Simulation summary

monoclinic SnGe5C2 in Cm, P-on-C substitution (next to 4 Ge), 1/8 substitution
functional: HSE06
energy of substitution: -1.50 eV

Ti3SnH in Pm-3m, neutral H vacancy, 35-atom cell, from the pure elements
functional: PET-OMAD-S (machine-learned potential)
formation energy: 1.09 eV

Ti4PdAu in P4/mmm
functional: HISS
volume per atom: 16.3 Å³ per atom

monoclinic V9ZnSi17 in C2
functional: LDA
near-Fermi-level density of states (DOS, window half-width ≈ 0.4 eV): 0.460 states/eV per atom

PtPd8Zn2 in C2/m, (100) surface, 20.1 Å film
functional: mBEEF
near-Fermi-level density of states (DOS, window half-width ≈ 0.2 eV): 1.073 states/eV per atom

monoclinic Hf3TiS5Se3 in Cm, two-dimensional crystal, layer count 1
functional: r²SCAN+D3(BJ)
ionisation energy: 6.19 eV

Ni8Al in I4/mmm, (001) surface, 5.2 Å film
functional: PBEsol
near-Fermi-level density of states (DOS, window half-width ≈ 0.2 eV): 1.655 states/eV per atom
spin polarization around the Fermi energy: -67.89 %
largest single-site spin moment (m_max): 0.617 μ_B

monoclinic CaCrF5 in C2/c, Br-on-F substitution (site 2 of 3), 1/20 substitution
functional: PBEsol
energy of substitution: 3.32 eV

monoclinic Hg2Mg2BeSe3Te2 in Cm
functional: PBEsol
bulk elastic modulus: 47 GPa

orthorhombic InTiF5 in Imm2, (0 1 0) facet, t_film = 8.9 Å
functional: PBEsol
EA: 5.07 eV

HgB2C8N8 in P-3m1, sheet, 1 layer
functional: r²SCAN+D3(BJ)
formation enthalpy: 0.39 eV/atom

monoclinic Hg3Se2Te in Cc
functional: r2SCAN
volume per atom: 31.4 Å³ per atom

NbMoS3Se in Pm
functional: rVV10
bulk elastic modulus: 53 GPa

BaLa2ZnO5 in I4/mcm, Ca substituting for Ba, 1 in 4
functional: SG4
remark: doubtful: it includes the strain energy of another functional's geometry
energy of substitution: 0.71 eV

CdS in R3m, (11-20) surface, 8.2 Å film
functional: r2SCAN
surface energy σ: 0.44 J/m^2

orthorhombic TaWS4 in Pmmn, vanadium-on-Ta substitution, 1/4 substitution
functional: rVV10
energy of substitution: 0.58 eV